optB86b-vdW gives Fe2RhAu (space group No. 12) a net magnetization of 1.67 μB per atom.

HSE06 predicts that CsNiH (space group No. 63) has a V/N of 23.5 A^3/atom.